DFT results

We ran GGA-PBEsol on tetragonal Sc2BC2 (I4/mmm, tetragonal) (remark: without LO-TO splitting) and found that its highest Γ-point phonon frequency is 1322 cm^-1.